Q: What does HSE06 on r2SCAN geometries give for a Zn atom (bonded to 4 O; 3.21 Å from the defect) at an O vacancy holding one H (charge -1; as H on metal; the missing O was bonded to 1 Ga and 2 Zn; nearest metals Ga at 1.7 Å, Zn at 1.9 Å, Zn at 2.1 Å, Ga at 3.2 Å and Ga at 3.6 Å) in amorphous InGaZnO4 (remark: such values missed their lab check; a learned potential made the glass; it may ionize in a larger cell; metals trap two of the electrons, and in HSE06 such forms are almost never as stable as charge +1)?
A: The quadrupole coupling C_Q of ⁶⁷Zn is -19.2 MHz.